First-principles data

When MnGeF6 in R-3, #148 is calculated with r²SCAN+U, the Mn 3d electron count per atom (filled states) is 5.1, the mean energy of the filled manganese 3d states measured from the valence band edge is -1.40 eV, the Ge 4s electron count per atom (filled states) is 0.5, the mean energy of the filled germanium 4s states measured from the valence band edge is -9.17 eV, the Ge 4p electron count per atom (filled states) is 0.7 and the mean energy of the filled germanium 4p states measured from the valence band edge is -6.35 eV.
When Ba2CuAu6Ga in R-3m, #166 is calculated with r2SCAN meta-GGA, the Cu quadrupolar coupling magnitude is 18.5 MHz, the highest Cu NQR frequency is 9.23 MHz, the main component V_zz of the EFG tensor at Ga is 5.76 ×10²¹ V/m², the EFG asymmetry parameter η at the Ga site is 0.00, the Ga quadrupolar coupling magnitude is 23.8 MHz and the highest Ga NQR frequency is 11.9 MHz.
When pyrite-type RuS2 is calculated with r²SCAN shifted to the HSE06 gap, the long-wavelength refractive index is 3.49, the electronic part of the relative permittivity (ε_el) is 12.2, the n at 589 nm is 3.83, the direct absorption edge (α = 1 μm⁻¹) is 2.83 eV, the theoretical offset of the absorption onset above the band gap is 1.10 eV and the direct absorption edge (α = 10 μm⁻¹) is 3.21 eV.
We ran r²SCAN+rVV10 on K2Cd3SnP4 in Cm, #8 and found that its cell volume per atom is 25.5 Å³ per atom.